DFT results

RuV2WO10 (No. 31) (+2% biaxial strain in the (001) plane) was studied in r2SCAN meta-GGA, where its longest distance from Ru to its first shell of neighbours equals 1.838 Å and its strain normal to the (001) plane equals -2.516 %. NbRu3O8 (No. 65) (-4.5% uniaxial strain along [100]) was studied in DFT (PBE), where its longest distance from Ru to its first shell of neighbours equals 2.061 Å and its mean transverse strain equals 1.809 %. Within r2SCAN meta-GGA, marcasite-type RuSb2 (Pnnm) (+1% biaxial strain in the (001) plane) is found to have a longest distance from Ru to its first shell of neighbours of 2.674 Å and a strain normal to the (001) plane of -0.510 %. ordered RuBr1.5I1.5 (No. 38) was studied in PBE+D3(BJ), where its longest distance from Ru to its first shell of neighbours equals 2.997 Å. Ru3IrO8 (C2/m) (+1.5% biaxial strain in the (001) plane) was studied in r2SCAN meta-GGA, where its longest distance from Ru to its first shell of neighbours equals 2.007 Å and its strain normal to the (001) plane equals -2.202 %. RuNiGe2 (No. 4) (-1.6% biaxial strain in the (010) plane) was studied in DFT (PBEsol), where its longest distance from Ru to its first shell of neighbours equals 3.003 Å and its strain normal to the (010) plane equals 2.018 %. Within DFT (PBEsol), WRuO4 (No. 65) (+1% biaxial strain in the (010) plane) is found to have a longest distance from Ru to its first shell of neighbours of 2.034 Å and a strain normal to the (010) plane of -0.385 %. marcasite-type RuAs2 (Pnnm) was studied in DFT (PBE), where its longest distance from Ru to its first shell of neighbours equals 2.496 Å. RuCo2Cu (No. 12) (+3.6% uniaxial strain along [010]) was studied in DFT (PBEsol) (remark: not the ground state), where its longest distance from Ru to its first shell of neighbours equals 2.620 Å and its mean transverse strain equals -1.255 %.